DFT results

Crystal, System, Theory, Remark, Result
CHC adsorbed on Si-terminated HfSi(210) (axes b < c < a), -, rev-vdW-DF2, this method missed its lab check, formation energy referenced to gas-phase CH4 and H2 2.87 eV
Ni(CH3N(CH3)CH2C(CH3)O)(dmap) adsorbed on Si-terminated NiSi2(111), dmap: 1-dimethylamino-2-propoxide, optB88-vdW//rev-vdW-DF2, the same calculation in rev-vdW-DF2 missed its lab check, "formation energy referenced to solid Ni and gas-phase CH4, H2O, NH3 and H2 6.62 eV"
CH on Si/Ir(111) at an Si precoverage of 16.5 atoms/nm², 1.03 nm² cell, rev-vdW-DF2, this method missed its lab check on clean surfaces; the surface itself rearranges; the layer rearranges into a lower form than its reference; the layer has a lower arrangement that the search missed; the layer is metastable, formation energy referenced to gas-phase CH4 and H2 -0.06 eV; adsorption energy penalty vs. the clean surface (positive = weaker binding) -0.47 eV
Al(CH2CHCH2)I on the mixed aluminum/nickel-terminated NiAl (110) surface, -, rev-vdW-DF2, this method missed its lab check, "ΔE_form (ref. Al(s), CH4(g), HI(g), H2(g)) 0.68 eV"
Cl on O's site in amorphous Ga-Zn oxide (Ga:Zn = 1:5), "at an O site originally bonded to Ga at 1.82 Å, Zn at 1.94 Å, Zn at 2.07 Å, Zn at 2.11 Å, Fermi level at the conduction band minimum, against ½Cl2 and ½O2", HSE06, a learned potential made the glass; not checked against measurements; one site in one model, energy required to form the defect in charge state +1 2.39 eV
NH2 on Rh(111) at an initial Cp coverage of 1.9 nm⁻², 1.57 nm² cell, rev-vdW-DF2, this method missed its lab check on clean surfaces, formation energy referenced to gas-phase NH3 and H2 -0.32 eV
"hole-induced peroxide defect (self-trapped holes, net charge +2) in amorphous In-Ga-Zn oxide of atomic ratio In:Ga:Zn = 4:2:3", "on atoms within a few Å of an O site at the top of the valence band, originally bonded to Zn at 1.90 Å, In at 2.04 Å, In at 2.17 Å, Fermi level at the conduction band minimum, against the perfect film", HISS, "a learned potential made the glass; not checked against measurements, and a related check on crystals missed; one site in one model", energy required to form the defect in charge state +2 3.02 eV
adsorbed CH2C(O)CHCC on Sc–Si-terminated ScSi(010) (lattice constants ordered c < a < b), -, RPBE//rev-vdW-DF2, the same calculation in rev-vdW-DF2 missed its lab check, "ΔEf (vs. CH4(g), H2O(g), H2(g)) 6.85 eV"
atomic H adsorbed on Ru(0001) precovered with 1.9 dmpd per nm², "1.59 nm² cell, dmpd: 2,4-dimethylpentadienyl", optB88-vdW//rev-vdW-DF2, the same calculation in rev-vdW-DF2 missed its lab check on clean surfaces, E_form (ref. H2(g)) -0.42 eV
nitrogen substituting for oxygen in amorphous indium gallium zinc oxide (In:Ga:Zn = 1:3:2), "at an O site originally bonded to Ga at 1.84 Å, Zn at 1.89 Å, In at 2.16 Å, Fermi level at the conduction band minimum, against ½N2 and ½O2", DD-PBE0, "a learned potential made the glass; not checked against measurements, and a related check on crystals missed; one site in one model; may include the glass's own relaxation", energy required to form the defect in charge state +1 6.47 eV; energy required to form the defect in charge state -1 3.29 eV
adsorbed Al atom on fcc-Al(100), "in a larger cell of 175 sites, ideal cut", PBEsol, not checked against measurements, formation energy relative to the bulk 0.59 eV
cyclo[CCCHCHCH] adsorbed on Al-terminated RuAl(100) precovered with 5.6 Cl per nm², 1.07 nm² cell, optB88-vdW//rev-vdW-DF2, "the same calculation in rev-vdW-DF2 missed its lab check on clean surfaces; the layer rearranges into a higher form than its reference, and a lower one may exist; the search may have missed a lower arrangement of the layer", formation energy referenced to gas-phase CH4 and H2 5.87 eV; adsorption energy penalty vs. the clean surface (positive = weaker binding) 0.46 eV
cyclo[C(CH2CH3)(O)CCCHCHCH]* on Mo(321), -, r²SCAN+rVV10//rev-vdW-DF2, the same calculation in rev-vdW-DF2 missed its lab check, "ΔEf (vs. CH4(g), H2O(g), H2(g)) 5.84 eV"
CH3N(CH)NH2 on W(110), -, rev-vdW-DF2, this method missed its lab check, "ΔEf (vs. CH4(g), NH3(g), H2(g)) 1.39 eV"
CH3C(C)CH3* on Al-terminated Al3Ti(110), -, rev-vdW-DF2, this method missed its lab check, formation energy referenced to gas-phase CH4 and H2 3.36 eV
F interstitial in amorphous In-Zn-O (In:Zn = 1:3), "at a site where it rests at charge -1 as a fluoride ion, with F bonded to Zn at 1.96 Å, Zn at 2.05 Å, Fermi level at the conduction band minimum, against ½F2", r²SCAN, a learned potential made the glass; not checked against measurements; one site in one model, energy required to form the defect in charge state -1 -2.63 eV
fluorine interstitial (F_i) in a-In-Ga-Zn-O with In:Ga:Zn = 2:1:3, "at a site where it rests at charge -1 as a fluoride ion, with F bonded to Zn at 1.94 Å, In at 2.35 Å, Fermi level at the conduction band minimum, against ½F2", DD-PBE0, a learned potential made the glass; not checked against measurements; one site in one model, energy required to form the defect in charge state -1 -3.17 eV
CF2CCHC(CF2)O adsorbed on Al-terminated θ-CuAl2(001), -, rev-vdW-DF2, "this method missed its lab check; some starts fell apart, so it may be short-lived", "formation energy relative to H2O(g), CH4(g), HF(g) and H2(g) 7.35 eV"
oxygen interstitial (O_i) in a-In-Ga-Zn-O with In:Ga:Zn = 2:3:1, "at a site where it rests at charge 0 as a peroxide ion, with O bonded to Ga at 1.94 Å, In at 2.25 Å, Ga at 2.29 Å, and O bonded to In at 2.21 Å, In at 2.35 Å, Fermi level at the conduction band minimum, against ½O2", HSE06, "a learned potential made the glass; not checked against measurements, and a related check on crystals missed; a single hole may be bound too weakly; one site in one model; a lower form of another sort isn't counted", energy required to form the defect in charge state -1 0.67 eV
Co(CO)3 on the mixed cobalt/silicon-terminated CoSi (100) surface, -, rev-vdW-DF2, "this method missed its lab check; some starts fell apart, so it may be short-lived", "ΔE_form (ref. Co(s), CH4(g), H2O(g), H2(g)) 3.54 eV"
adsorbed Al(N(CH3)2)Cl on Al3Ta(110) with Al termination, -, rev-vdW-DF2, this method missed its lab check, "formation energy referenced to solid Al and gas-phase CH4, NH3, HCl and H2 -1.14 eV"
one extra H2O molecule (intact or dissociated into two OH groups) in amorphous In-Ga-Zn-O (In:Ga:Zn = 1:1:4), "at a site beside a void where it rests at charge 0 as two hydroxyls, with O bonded to Zn at 1.97 Å, Zn at 1.98 Å, Zn at 2.00 Å, and O bonded to Zn at 1.88 Å, Zn at 2.10 Å, Ga at 2.14 Å, Fermi level at the conduction band minimum, against water vapour", HSE06, "a learned potential made the glass; not checked against measurements, and a related check on crystals missed; without dispersion; one site in one model", energy required to form the defect in charge state 0 -1.33 eV
molecular O2 interstitial defect in low-density a-InGaZnO4 (5.53 g/cc), "at a site beside a void where it rests at charge 0 as a triplet O2 molecule, with O bonded to no metal, and O bonded to no metal, Fermi level at the conduction band minimum, against O2 gas", DD-PBE0, "a learned potential made the glass; not checked against measurements, and a related check on crystals missed; without dispersion; one site in one model", energy required to form the defect in charge state 0 0.03 eV
Co(0001) slab carrying adsorbed Co(cyclo[CCHCHCHCH]), -, rev-vdW-DF2, this method missed its lab check, formation energy w.r.t. Co(s) + CH4(g) + H2(g) 5.82 eV
adsorbed Al(N(CH3)2) fragment on the mixed Al–Sc-terminated (111) facet of Al3Sc, -, rev-vdW-DF2, this method missed its lab check, "ΔE_form (ref. Al(s), CH4(g), NH3(g), H2(g)) 1.15 eV"
fluorine substituting for oxygen in amorphous indium gallium zinc oxide (In:Ga:Zn = 3:1:2), "at an O site originally bonded to Ga at 1.90 Å, In at 2.04 Å, In at 2.20 Å, Fermi level at the conduction band minimum, against ½F2 and ½O2", DD-PBE0, a learned potential made the glass; not checked against measurements; one site in one model, energy required to form the defect in charge state +1 -1.14 eV; energy required to form the defect in charge state -1 0.04 eV
Mo/N-terminated β-Mo2N(001) with adsorbed Mo(HI)(NH)I3, -, RPBE//rev-vdW-DF2, "the same calculation in rev-vdW-DF2 missed its lab check; the program warned about an electronic state; some starts fell apart, so it may be short-lived", "ΔE_form (ref. Mo(s), HI(g), NH3(g), H2(g)) -3.80 eV"
one added water molecule (whole or as two hydroxyls) in amorphous In-Ga-Zn oxide (In:Ga:Zn = 5:1:6), "at a site beside a void where it rests at charge 0 as a whole molecule, with O bonded to Zn at 2.05 Å, Zn at 2.29 Å, Fermi level at the conduction band minimum, against water vapour", HISS, "a learned potential made the glass; not checked against measurements, and a related check on crystals missed; without dispersion; one site in one model", energy required to form the defect in charge state 0 -1.12 eV
Ti(CH3CH(CH3)O)3N adsorbed on N/Ti-terminated TiN(100), -, RPBE//rev-vdW-DF2, the same calculation in rev-vdW-DF2 missed its lab check, "formation energy referenced to solid Ti and gas-phase CH4, H2O, NH3 and H2 4.93 eV"
N2 molecule at an interstitial site in amorphous InGaZnO with an In:Ga:Zn ratio of 5:1:3, "mean over sites beside voids, Fermi level at the conduction band minimum, against N2 gas", r²SCAN, a learned potential made the glass; not checked against measurements; without dispersion, energy required to form the defect in charge state 0 1.15 eV
H adatom on the Si-terminated (10-12) surface of NbSi2, -, optB88-vdW//rev-vdW-DF2, the same calculation in rev-vdW-DF2 missed its lab check, E_form (ref. H2(g)) -0.42 eV
interstitial F in amorphous Ga-Zn oxide (Ga:Zn = 2:1), "at a site where it rests at charge -1 as a fluoride ion, with F bonded to Ga at 2.05 Å, Ga at 2.05 Å, Fermi level at the conduction band minimum, against ½F2", HISS, a learned potential made the glass; not checked against measurements; one site in one model, energy required to form the defect in charge state -1 -4.05 eV